With HSE06 hybrid DFT, we obtain for Ti3Ni4Bi2Sb2 (I-42m) an electronic permittivity of 20.5, a refractive index of 4.52, a birefringence of 0.041, a reflectance below the gap of 0.407 and an electronic polarisability of 43.1 Å³ per formula unit. With r2SCAN meta-GGA, we obtain for Zr5Al3C (#193) a phonon-limited resistivity at 300 K of 100 μΩ cm. With r2SCAN+SOC, we obtain for electron transport in SrB2O4 (strontium metaborate) (#14) a Seebeck coefficient at 600 K (doping 1e+18 per cm³) of -666 μV/K, a Seebeck coefficient at 600 K (doping 1e+19 per cm³) of -469 μV/K, a Seebeck coefficient at 600 K (doping 1e+20 per cm³) of -280 μV/K and a Seebeck coefficient at 600 K (doping 1e+21 per cm³) of -119 μV/K. Calculations on CuV3O8 (P-1) (at 300 K) with r2SCAN meta-GGA yield a median speed (heat carriers along the worst direction) of 1.8 km/s and a median lifetime (heat carriers along the worst direction) of 6.7 ps. With r2SCAN meta-GGA, we obtain for diboron trioxide-II (T/K = 600) a lattice thermal conductivity of 39 W/(m K), an isotopically pure lattice thermal conductivity of 40 W/(m K), a lattice thermal conductivity in 100 nm grains of 25 W/(m K), a lattice thermal diffusivity of 9.2 mm²/s, an isochoric heat capacity of 4.27 MJ/(m³ K) and a heat capacity weighted anharmonic linewidth percent of frequency of 1.0. With HSE06 hybrid DFT, we obtain for Rb2KHoF6 (#14) an electronic permittivity of 1.95, a refractive index of 1.40, a birefringence of 0.004, a reflectance below the gap of 0.027 and an electronic polarisability of 11.2 Å³ per formula unit. Calculations on Cu5Si (pentacopper silicide) (#65) with r2SCAN meta-GGA yield a rms displacement at 298 K (Cu, a) of 0.083 Å, a rms displacement at 298 K (Cu, b) of 0.085 Å, a rms displacement at 298 K (Cu, c) of 0.082 Å, a rms displacement at 298 K (Si, a) of 0.079 Å, a rms displacement at 298 K (Si, b) of 0.086 Å and a rms displacement at 298 K (Si, c) of 0.082 Å. Calculations on MgZnRhO4 (Imma) with r2SCAN meta-GGA (remark: has imaginary modes; without LO-TO splitting) yield a highest zone-center phonon frequency of 657 cm-1. Calculations on AlN (P42/mnm) with r2SCAN meta-GGA yield a mean on site force constant (Al) of 358 N/m and a mean on site force constant (N) of 351 N/m. Calculations on Se2S (#5) with r2SCAN+rVV10 and r2SCAN yield a strongest Raman line of 331 cm-1, a strongest Raman line percent of area of 29, a strongest Raman line efficiency of 7900 ×10⁻⁹ per cm per sr, a total Raman efficiency of 27000 ×10⁻⁹ per cm per sr and a mean electronic permittivity of 8.18. With r2SCAN and r2SCAN+rVV10, we obtain for AgZn2AlTe4 (I-42m) (remark: signs depend on the cell's orientation) an electrons' part of the Pockels coefficient (r41) of 3.51 pm/V and an electrons' part of the Pockels coefficient (r63) of 3.50 pm/V. With r2SCAN and r2SCAN+rVV10, we obtain for Sr4GeP4 (#218) an electronic permittivity of 7.53, an ionic permittivity of 7.62, a refractive index of 2.74, a birefringence of 0.000, a reflectance below the gap of 0.217 and an electronic polarisability of 39.8 Å³ per formula unit. With r2SCAN meta-GGA, we obtain for CaMn4Al8 (#139) a rms displacement along one axis at 0 K (Ca) of 0.049 Å, a rms displacement along one axis at 0 K (Mn) of 0.041 Å and a rms displacement along one axis at 0 K (Al) of 0.053 Å. Calculations on GaZrSbO6 (P42nm) with r2SCAN meta-GGA (remark: signs depend on the cell's orientation) yield a Pockels coefficient (r33) of -0.93 pm/V, a Pockels coefficient (r13) of 0.10 pm/V and a Pockels coefficient (r51) of 0.01 pm/V. Calculations on electrons in RbSmSe2 (R-3m) with HSE06 hybrid DFT yield a Seebeck coefficient at 600 K (doping 1e+18 per cm³) of -618 μV/K, a Seebeck coefficient at 600 K (doping 1e+19 per cm³) of -420 μV/K, a Seebeck coefficient at 600 K (doping 1e+20 per cm³) of -228 μV/K and a Seebeck coefficient at 600 K (doping 1e+21 per cm³) of -80 μV/K. With r2SCAN meta-GGA, we obtain for Ca2Hf7O16 (R-3) (at 300 K) a median free path (heat carriers) of 39 nm, a median speed (heat carriers) of 3.2 km/s and a median lifetime (heat carriers) of 9.9 ps.